* gaseous MnCp(CO)(PF3)⁻, doublet, anion of: carbonyl(cyclopentadienyl)(trifluorophosphine)manganese: ωB97X-D3(BJ) Hirshfeld charge on Mn -0.09 e, q_Hirshfeld(Cp) -0.29 e, Hirshfeld fragment charge of CO -0.32 e, net charge on the trifluorophosphine ligand from Hirshfeld population analysis -0.30 e, spin population (Hirshfeld) of the manganese atom 1.19, Hirshfeld spin population of the cyclopentadienyl (Cp) group 0.04
* bare (110)-oriented tantalum surface, C atom (in C4H12NSi; bonded to 3 H and Si) of reacted SiMe2(NMe2)2 (split into C4H12NSi (on Ta), C2H5N (on Ta) and H (on Ta)), areal coverage of 0.81 per square nanometer: r2SCAN on r2SCAN+rVV10 geometries (remark: other products may be lower) net Bader charge of the carbon atom in the ground state -0.73 e, q_Bader(C) with the core hole (hole charge included) -1.39 e, number of electrons gained by the adsorbate on core-hole formation from Bader analysis, which overestimates the charge transfer 0.65
* NH3* + F* -> NH2* + HF* on Rh (100): harmonic transition-state theory on r2SCAN+rVV10//rev-vdW-DF2 (remark: the same calculation in rev-vdW-DF2 missed its lab check on barriers; a lower minimum lies just before the saddle) base-10 logarithm of the per-site forward rate constant in s⁻¹ at 200 °C and unit coverages 5.8, base-10 logarithm of the per-site forward rate constant in s⁻¹ at 300 °C and unit coverages 6.8, base-10 logarithm of the per-site forward rate constant in s⁻¹ at 400 °C and unit coverages 7.5
* pristine Cu2O(111), C atom (in C2H5; bonded to 2 H and C, and to O of the surface) of reacted ZnEt2 (split into C2H5Zn (on Cu and O) and C2H5O (with O from the slab, with no bond to the surface)), areal coverage of 0.81 per square nanometer: r2SCAN on r2SCAN+rVV10 geometries (remark: another termination may be more stable; the surface is metastable, as it has a lower form; includes a rearrangement of the slab; other products may be lower; less sure, as electrons probably drifted into a level that the hole pulls down) q_Bader(C) with the core hole (hole charge included) -0.59 e, number of electrons gained by the adsorbate on core-hole formation from Bader analysis, which overestimates the charge transfer 0.60
* reactant complex of the gas-phase ligand exchange Rh(Me-amd)(CO)2 + AlCl3 → RhCl(CO)2 + Al(Me-amd)Cl2, singlet; Me-amd: N,N'-dimethylacetamidinate: ωB97X-D3(BJ) ΔS(298 K, 1 bar) relative to separated reactants -187.7 J/(mol K), Σq_Hirshfeld (atoms of reactant 1) 0.38 e
* vacancy on the Si site near the SiO2-on-4H-SiC(11-20) interface, 4H-SiC side of interface 1, depth 2.3 Å, site with 4 C neighbors: HSE (remark: one site in one model; the defect moves or rebonds away from this site; a broken-symmetry spin state; this method missed its lab check) 0/-1 CTL referenced to the 4H-SiC VBM 2.46 eV, energy of the 4H-SiC CBM above the 0/-1 transition level 0.68 eV, E(0/-1) − EV, with EV of amorphous SiO2 4.85 eV, EC − Et (0/-1, a-SiO2) 2.62 eV
* amorphous Ga2O3, Ga atom (bonded to 4 O; 3.16 Å from the defect) at an O vacancy holding one H (charge -1; as H on metal; the missing O was bonded to 3 Ga; nearest metals Ga at 1.5 Å, Ga at 1.8 Å, Ga at 2.2 Å, Ga at 3.3 Å and Ga at 3.4 Å): r²SCAN (remark: such values missed their lab check; a learned potential made the glass; metals trap two of the electrons) ⁷¹Ga quadrupolar coupling constant C_Q -25.7 MHz, EFG tensor asymmetry 0.71
* bare (111)-oriented aluminum surface, ordered monolayer of the carboxylic acid C11H5F17O2 (R-COOH → RCOO* + ½ H2, R = 1H,1H,2H,2H-perfluorodecyl), packing density 2.9 molecules/nm², 1 per supercell: BEEF-vdW on rev-vdW-DF2 geometries (remark: not checked against measurements; a thicker slab binds a little more weakly) per-molecule reaction energy ΔEr (from the uncoated surface and gaseous reactant, ΔEr < 0 favorable) -2.48 eV
* ZrSiO4 in I41/amd, Al on Si's site next to P on Si's site, charge +1, spin 1/2, about Cs symmetry, nucleus: P with 4 O at 1.54 Å, part of the defect, 5.24 Å from the atom with the most spin: PBEsol on HSE06 geometries N↑ − N↓ in the atom's Voronoi cell 0.000 electrons
* 3C-silicon carbide in F-43m, vacancy-mediated aluminum diffusion on the silicon sublattice, path: the lowest for long-range travel, charge -1: GGA-PBEsol (remark: a change of spin could lower the barrier; the pair may not be bound; not checked against measurements) migration energy barrier 5.62 eV, pressure derivative of the migration barrier, dE_m/dP 10.7 Å^3, lowest slope of migration energy vs. tensile biaxial strain in the (001) plane among hop orientations -331 meV/%, strain derivative of the migration barrier for biaxial strain in the (001) plane (tensile positive), maximum over orientations 70 meV/%, min. dE_m/dε over orientations (uniaxial stress ∥ [110], tensile ε > 0) -177 meV/%, upper limit over orientations of the slope of hopping barrier versus tensile strain, uniaxial loading along [110] 82 meV/%
* MgZn7Se8 in F-43m, carbon on the zinc site (C_Zn), ordered alloy, 24g site, 4 Se neighbours at a mean 2.46 Å: DD-RSH-CAM emission linewidth at 300 K for hole capture by the 0 charge state 0.48 eV
* Ru2Al3 in I4/mmm, S_i migration, 2D migration within the (001) plane, highest saddle point, S with 3 Al + 2 Ru neighbours, host Al relaxed off-site: r²SCAN lower S vibrational frequency ħω normal to the jump path in a rigid host lattice 60 meV, higher vibrational energy ħω of S perpendicular to the migration path (host atoms fixed) 68 meV
* HZO in Pc, oxygen–tantalum defect pair (O_i–Ta_Hf), polar orthorhombic phase, Hf and Zr in alternate (001) planes, charge -2, spin 1/2, about C1 symmetry, nucleus: O with 1 Ta at 2.03 Å, 1 Hf at 2.12 Å and 1 Zr at 2.18 Å, 2.03 Å from the atom with the most spin: HSE ¹⁷O A-tensor eigenvalue of smallest magnitude 5.18 MHz, intermediate-magnitude principal value of the ¹⁷O hyperfine tensor 5.46 MHz, largest-magnitude principal value of the ¹⁷O hyperfine tensor -9.38 MHz, core spin-polarisation contribution to A_iso(¹⁷O) 2.76 MHz
* reaction P(CH3)2* → PCH3* + CH3* on Al/Cu-terminated θ-CuAl2(101): optB88-vdW//rev-vdW-DF2 (remark: not checked against measurements) ΔE_rxn (species adsorbed separately) 0.05 eV
* iridium in Fm-3m, arsenic atoms randomly occupying iridium lattice sites, c = 12.0/100 per lattice site: GGA-PBEsol rms displacement u_rms of atoms from their lattice sites 0.10 Å, max. principal strain vs. ideal crystal of equal volume, any cell, ±2 % points 0.3 %
* the reaction H2O* → OH* + H* on Mo(110) precovered with 2.3 acac per nm², 1.75 nm² cell, acac: acetylacetonate: r2SCAN+rVV10//rev-vdW-DF2 (remark: the same calculation in rev-vdW-DF2 missed its lab check on clean surfaces' barriers; the layer has a lower arrangement that the search missed; the barrier may be too high, as the path starts above the reactants' lowest state) forward barrier Ea,fwd, referenced to the adsorbed reactant 0.62 eV
* Ta-terminated (0001) face of θ-TaN, ordered monolayer of the thiol C18H38S (R-SH → RS* + ½ H2, R = octadecyl), packing density 3.84 molecules/nm², 2 per supercell: BEEF-vdW on rev-vdW-DF2 geometries (remark: not checked against measurements) work function of the surface without the monolayer 5.25 eV
* α-germanium, sulfur–bismuth defect pair (S_Ge–Bi_Ge), lowest-energy configuration for each charge state: HSE (remark: a charge isn't stable at this strain) thermodynamic transition level (+1/-1) relative to the valence band maximum, uniaxial stress along [110] giving +1% strain, energetically preferred orientation 0.629 eV
* bilayer of α-In2Se3-type Al2Te3 (fourfold side down) on α-In2Se3-type Al2Te3 (fourfold side up) in AcBbA BaAcB stacking, site letters run upward through the stack, cations lowercase and anions uppercase: HSE06 on r2SCAN+rVV10 geometries (remark: not checked against measurements) calculated bandgap energy 1.34 eV
* beta-Si3N4 in P63/m, Hf on Si's site next to Si on N's site, charge -2, spin 1/2, on the N site with 3 Si at a mean 1.74 Å, about C1 symmetry, nucleus: Hf with 4 N at 2.07 to 2.93 Å, part of the defect, 2.78 Å from the atom with the most spin: HSE N↑ − N↓ in the atom's Voronoi cell 0.168 electrons, net s-electron spin within the atom's projector augmented-wave sphere 0.002 electrons, p contribution to the site's PAW-sphere spin magnetisation 0.005 electrons, atomic d spin population ρd (PAW sphere) 0.107 electrons
* Ce-doped polar orthorhombic ZrO2 (Pca2₁) with Ce on 12.5% of cation sites, polar-phase (111) in-plane lattice, ε∥ = 0%, this phase in its lowest-energy epitaxial orientation, single quasirandom Zr28Ce4O64 supercell: HSE06 on r2SCAN+rVV10 geometries (remark: not checked against measurements) total energy difference with respect to the Pca2_1 ferroelectric film 0.0 meV per formula unit
* short-circuited TiN(111)/Pca2_1-HfO2(001)/TiN(111) heterostructure with each electrode terminated by its Ti plane, tFE = 8 cation layers, B1-TiN strained to the FE lattice, abrupt monodomain model, P vs. cubic fluorite: LDA on r2SCAN+rVV10 geometries (remark: not checked against measurements) electric field across the film thickness (negative when opposing the polarisation) 0.8 MV/cm
* a Ga vacancy near the interface of HfO2 on GaN(0001), 4.2 Å into the GaN from interface 2, the N face, (000-1), of GaN against HfO2, at a site bonded to 4 N: TASK (remark: one site in one model; the defect moves or rebonds away from this site; the same calculation in HSE06 missed its lab check) effective electron correlation energy, U_eff, of the defect in charge state +1 -0.56 eV, effective electron correlation energy, U_eff, of the defect in charge state 0 0.80 eV
* ZnTe (F-43m) with N on 1.56% of the Te sites (2.8×10²⁰ cm⁻³), periodic array of neutral dopants, at the undoped r2SCAN+rVV10 lattice, no spin-orbit coupling: LAK on r2SCAN geometries (remark: the same calculation in HSE06 missed its lab check) free-hole optical mass m_opt 0.536 mₑ, unscreened plasma energy ħω_p 0.846 eV